Computed values

At the DFT (r2SCAN) level, Cs₄SnPb₃Sb₄ (#156) shows a heat of formation of -0.45 eV/atom.
At the DFT (PBEsol) level, MgCdSe2 (P4/mmm) shows a heat of formation of -0.85 eV/atom.
At the DFT-LDA level, Rb2LiAlF6 (Fm-3m) shows a heat of formation of -3.41 eV/atom.
At the DFT-LDA level, TiMoSe₄ (#187) shows a heat of formation of -0.87 eV/atom.